With CCSD(T)//PBE0-D3(BJ), we obtain for the gas-phase reaction PH2(NMe2) → PH + HNMe2 (remark: not checked against measurements; the products need a change of spin) a Δ‡H at 298 K (one step) of 212.3 kJ/mol.
With ωB97M-V//PBE0-D3(BJ), we obtain for the gas-phase reaction NiHI → Ni + HI (remark: not checked against measurements; the saddle lies below the separated products) a Δ‡H at 298 K (one step) of 167.8 kJ/mol, a Gibbs free energy of activation at 298 K and 1 bar (one step) of 170 kJ/mol, a Gibbs free energy of activation at 500 K and 1 bar (one step) of 172 kJ/mol and a Gibbs free energy of activation at 700 K and 1 bar (one step) of 174 kJ/mol.